Calculated properties

When VIBr (I4_1md) is calculated with r2SCAN+U, the magnetic moment is 0.00 μB/atom.
We ran r2SCAN meta-GGA on CsRuO2 (I-42d) and found that its magnetic moment is 0.00 μB/atom.